tetragonal strontium bismuth hydride (Sr₂BiH₂) [I4/mmm, tetragonal]; r2SCAN meta-GGA; density: 5.453 g/cm³; mean distance to the nearest neighbour: 2.691 Å; lattice constant a: 4.064 Å; lattice constant c: 14.24 Å; mean distance from the H site to its 4 nearest neighbours: 2.464 Å
LiAgB2S4 [I-4]; rMS-RPBEl; volume: 16 Å³/atom
tetragonal Nb₄Co₄Ga₂BiSb [I4̄, tetragonal]; HSE06 hybrid DFT (remark: without LO-TO splitting); highest zone-center phonon frequency: 297 cm-1
monoclinic silver tin antimonide (Ag₄SnSb) [C2/m, monoclinic]; GGA-PBEsol; shear modulus (Hill average): 28.33 GPa; Young's modulus (Hill average): 76.47 GPa; Poisson's ratio (Hill average): 0.349; longitudinal speed of sound in a polycrystal: 3.617 km/s; transverse speed of sound in a polycrystal: 1.740 km/s; elastic Debye temperature: 215.0 K
orthorhombic HfSeH₂ [Pmn2₁, orthorhombic]; PET-OMAD-S (machine-learned potential); bulk modulus: 107 GPa
La4Sc2O9 [P3m1], on the lattice of La4Y2O9; HSE06 hybrid DFT; calculated band gap: 4.6 eV
rhombohedral sodium scandium lead oxide (NaScPb₂O₆) [R3, rhombohedral]; SG4 (remark: doubtful); mean electronic relative permittivity: 6.253; long-wavelength refractive index (mean over directions): 2.501
tetragonal barium indium aluminum telluride (BaInAlTe₄) [P4/nbm, tetragonal]; DFT-LDA (remark: doubtful: it includes the strain energy of another functional's geometry); formation energy: -0.8 eV/atom
Cs2SrF4 [I4/mmm], at 1 GPa; DSH; calculated band gap: 11.4 eV
orthorhombic rubidium zinc oxide (Rb₂ZnO₂) [Ibam, orthorhombic]; DFT-LDA; calculated band gap: 2.0 eV
Rb2TaNbS6 [Imm2]; TM (remark: doubtful: the cells may differ in a second way, such as a distortion that only some of them made, so their differences needn't come from the stated change); volume: 26 Å³/atom
tetragonal Ag₂HgGeS₄ [I4̄2m, tetragonal], -1% (001) biaxial strain; GGA-PBEsol (remark: without LO-TO splitting); highest zone-center phonon frequency: 369 cm-1